DFT results

Lu<sub>2</sub>MgO<sub>6</sub>Rh in R-3; r²SCAN+rVV10; cell volume per atom 11.3 Å³ per atom
PdPtSn<sub>6</sub>Sr<sub>2</sub> in Amm2; HSE06; D(E) averaged from about 0.4 eV below to about 0.4 eV above E<sub>F</sub> 0.289 states/eV per atom; max. Γ phonon freq. (computed cell) 194.6 cm⁻¹
AgPt<sub>7</sub> in Fm-3m; GFN1-xTB (tight binding); wavenumber of the lowest-lying optical phonon at the Brillouin zone centre (negative if imaginary) 80.33 cm⁻¹
LuSbI6 in C2, -1% biaxial strain in the (001) plane; TM; calculated E<sub>g</sub> 2.46 eV